With r²SCAN+rVV10, we obtain for CsSrAs (space group P4/nmm) a density of 4.04 g cm⁻³, an energy above the lowest-energy combination of other phases of -60 meV atom⁻¹ and a cohesive energy (E_coh) of 2.95 eV per atom.

With r2SCAN meta-GGA, we obtain for BaCuAu2Te3 (space group P21/m) a density of 7.33 g cm⁻³, a cohesive energy (E_coh) of 3.32 eV per atom and a density of states at the Fermi level of 0.088 per eV per atom.

With r2SCAN meta-GGA, we obtain for antiperovskite Sc3PbB a density of 5.75 g cm⁻³, an energy above the lowest-energy combination of other phases of -39 meV atom⁻¹, a cohesive energy (E_coh) of 4.85 eV per atom and a density of states at the Fermi level of 0.22 per eV per atom.

Calculations on KVBr6 (space group C2/c) with r²SCAN+rVV10 yield a density of 4.18 g cm⁻³, an energy above the lowest-energy combination of other phases of 44 meV atom⁻¹ and a cohesive energy (E_coh) of 2.90 eV per atom.

With r²SCAN+rVV10, we obtain for InGa2Se3 (space group C2/c) a density of 5.19 g cm⁻³, an energy above the lowest-energy combination of other phases of 9 meV atom⁻¹ and a cohesive energy (E_coh) of 3.46 eV per atom.

With r2SCAN meta-GGA, we obtain for Na5NbO5 (space group C2/c) a density of 3.13 g cm⁻³, an energy above the lowest-energy combination of other phases of -3 meV atom⁻¹ and a cohesive energy (E_coh) of 4.51 eV per atom.

Calculations on In3I2Cl (space group Cmcm) with r²SCAN+rVV10 yield a density of 5.19 g cm⁻³, an energy above the lowest-energy combination of other phases of 17 meV atom⁻¹ and a cohesive energy (E_coh) of 2.69 eV per atom.

With r²SCAN+rVV10, we obtain for InAlSe3 (space group R3m) a density of 4.95 g cm⁻³, an energy above the lowest-energy combination of other phases of 30 meV atom⁻¹ and a cohesive energy (E_coh) of 3.72 eV per atom.

Calculations on K2InBrCl2 (space group Immm) with optB86b-vdW yield a density of 2.92 g cm⁻³ and an energy above the lowest-energy combination of other phases of 32 meV atom⁻¹.

With r2SCAN meta-GGA, we obtain for RbCu3Br2Cl2 (space group C2) a density of 3.91 g cm⁻³, an energy above the lowest-energy combination of other phases of 40 meV atom⁻¹ and a cohesive energy (E_coh) of 3.08 eV per atom.

Calculations on Ca2Co3NiB4 (space group C222) with r2SCAN meta-GGA yield a density of 4.83 g cm⁻³, an energy above the lowest-energy combination of other phases of 19 meV atom⁻¹, a cohesive energy (E_coh) of 5.12 eV per atom and a density of states at the Fermi level of 0.33 per eV per atom.

Calculations on SrZn2P2 (space group P-3m1) with r²SCAN+rVV10 yield a density of 4.60 g cm⁻³, an energy above the lowest-energy combination of other phases of -99 meV atom⁻¹ and a cohesive energy (E_coh) of 3.32 eV per atom.

With r2SCAN meta-GGA, we obtain for NbSbO4 (space group Pnna) a density of 5.58 g cm⁻³, an energy above the lowest-energy combination of other phases of -30 meV atom⁻¹ and a cohesive energy (E_coh) of 5.69 eV per atom. Measurements on NbSbO4 (stibiocolumbite, Pna21) find a density of 5.68 g/cm³ (calculated from unit cell, X-ray).

Calculations on Re5RuB2 (space group Cm) with r2SCAN meta-GGA yield a density of 17.86 g cm⁻³, an energy above the lowest-energy combination of other phases of 6 meV atom⁻¹, a cohesive energy (E_coh) of 7.27 eV per atom and a density of states at the Fermi level of 0.42 per eV per atom.

With r²SCAN+rVV10, we obtain for NbSe2Br2 (space group P-1) a density of 5.23 g cm⁻³, an energy above the lowest-energy combination of other phases of -17 meV atom⁻¹ and a cohesive energy (E_coh) of 3.93 eV per atom.

Calculations on RbPbBr3 (rubidium lead bromide) (space group P4/mbm) with r²SCAN+rVV10 yield a density of 4.63 g cm⁻³, an energy above the lowest-energy combination of other phases of 41 meV atom⁻¹ and a cohesive energy (E_coh) of 3.09 eV per atom.

Calculations on α-germanium selenide with r²SCAN+rVV10 yield a density of 5.32 g cm⁻³, an energy above the lowest-energy combination of other phases of 29 meV atom⁻¹ and a cohesive energy (E_coh) of 3.59 eV per atom. Experiment gives it a density of 5.52 g/cm³ (orthorhombic) and a cohesive energy of 642 kJ/mol (heats of formation).

With r²SCAN+rVV10, we obtain for Na2Sc2Sb2O (space group I4/mmm) a density of 4.22 g cm⁻³, an energy above the lowest-energy combination of other phases of 23 meV atom⁻¹, a cohesive energy (E_coh) of 4.29 eV per atom and a density of states at the Fermi level of 0.05 per eV per atom.

With r2SCAN meta-GGA, we obtain for NaCa2 (space group P-3m1) a density of 1.36 g cm⁻³, an energy above the lowest-energy combination of other phases of 82 meV atom⁻¹, a cohesive energy (E_coh) of 1.67 eV per atom and a density of states at the Fermi level of 0.77 per eV per atom.

With r2SCAN meta-GGA, we obtain for Cs3(CO3)F (space group R-3c) a density of 4.39 g cm⁻³, an energy above the lowest-energy combination of other phases of 11 meV atom⁻¹ and a cohesive energy (E_coh) of 4.50 eV per atom.

With DFT (PBEsol), we obtain for NaLi2PdAg2 (space group P4/mmm) a density of 6.23 g cm⁻³ and a density of states at the Fermi level of 0.26 per eV per atom.

Calculations on TlNbCl6 (space group R-3) with r²SCAN+rVV10 yield a density of 4.08 g cm⁻³, an energy above the lowest-energy combination of other phases of 10 meV atom⁻¹ and a cohesive energy (E_coh) of 3.65 eV per atom.

Calculations on LiCa2Al (space group P4/mmm) with DFT (PBEsol) yield a density of 1.73 g cm⁻³ and a density of states at the Fermi level of 0.76 per eV per atom.

Calculations on NaSn2Sb2 (space group R-3m) with vdW-DF-cx yield a density of 5.53 g cm⁻³ and a density of states at the Fermi level of 0.47 per eV per atom.

With r2SCAN meta-GGA, we obtain for LiAsO2 (lithium metaarsenite) (space group Iba2) a density of 3.28 g cm⁻³ and a cohesive energy (E_coh) of 4.25 eV per atom.

With r2SCAN meta-GGA, we obtain for TlPb2Ta3O10 (space group Cmcm) a density of 9.95 g cm⁻³, an energy above the lowest-energy combination of other phases of 55 meV atom⁻¹ and a cohesive energy (E_coh) of 6.21 eV per atom.

With r²SCAN+rVV10, we obtain for Hg3O (space group P-1) a density of 12.89 g cm⁻³, an energy above the lowest-energy combination of other phases of 46 meV atom⁻¹, a cohesive energy (E_coh) of 1.45 eV per atom and a density of states at the Fermi level of 0.19 per eV per atom.

With r²SCAN+rVV10, we obtain for Bi2O2S (space group Cmce) a density of 9.11 g cm⁻³, an energy above the lowest-energy combination of other phases of -45 meV atom⁻¹ and a cohesive energy (E_coh) of 3.89 eV per atom.

Calculations on LaCuGe2 (space group Cmcm) with r2SCAN meta-GGA yield a density of 7.17 g cm⁻³, an energy above the lowest-energy combination of other phases of -18 meV atom⁻¹, a cohesive energy (E_coh) of 4.57 eV per atom and a density of states at the Fermi level of 0.27 per eV per atom.

With r2SCAN meta-GGA, we obtain for Cs2RbSbO3 (space group P21) a density of 4.73 g cm⁻³, an energy above the lowest-energy combination of other phases of 2 meV atom⁻¹ and a cohesive energy (E_coh) of 3.53 eV per atom.

Calculations on BaSnF4 (barium tetrafluorostannate) (space group P4/nmm) with r2SCAN meta-GGA yield a density of 5.29 g cm⁻³, an energy above the lowest-energy combination of other phases of -26 meV atom⁻¹ and a cohesive energy (E_coh) of 4.81 eV per atom. In the lab, it shows a density of 5.15 g/cm³ (tetragonal, X-ray density).

Calculations on sellaite (magnesium fluoride) with r2SCAN meta-GGA yield a density of 3.18 g cm⁻³, an energy above the lowest-energy combination of other phases of -3803 meV atom⁻¹ and a cohesive energy (E_coh) of 4.99 eV per atom. Experiment gives it a density of 3.1 g/cm³ (sellaite) and a cohesive energy of 4.91 eV per atom (heats of formation).